{"formula": "amorphous InGaZnO4 of low density (5.24 g/cm³)", "case": "O atom (bonded to 1 In, 1 Ga and 1 Zn; 3.03 Å from the defect) at an O vacancy (charge 0; the missing O was bonded to 1 Ga and 2 Zn; nearest metals Zn at 1.4 Å, Zn at 1.6 Å, Ga at 1.6 Å, Zn at 3.5 Å and Ga at 3.6 Å)", "xc": "r²SCAN", "remark": "not checked against measurements; a learned potential made the glass; with the core hole its sign may differ", "O 1s BE shift (initial state only) vs. mean O BE of the defect-free film [eV]": 0.03, "O 1s binding energy shift in the initial-state approximation, relative to the same atom without the defect [eV]": 0.09}
{"formula": "amorphous In-Ga-Zn oxide (In:Ga:Zn = 2:1:1)", "case": "O atom (bonded to 1 In, 1 Ga and 1 Zn; 3.28 Å from the defect) at an O vacancy holding two H (charge +2; as one H on metal and a hydroxyl; the missing O was bonded to 3 In and 1 Zn; nearest metals Zn at 1.8 Å, In at 2.1 Å, In at 2.4 Å, In at 2.4 Å and Ga at 3.8 Å)", "xc": "r²SCAN", "remark": "not checked against measurements; a learned potential made the glass; without the cell's charged background, about 0.2 eV higher per unit of positive charge; with the core hole its sign may differ", "O 1s BE shift (initial state only) vs. mean O BE of the defect-free film [eV]": -0.21, "O 1s binding energy shift in the initial-state approximation, relative to the same atom without the defect [eV]": 0.17}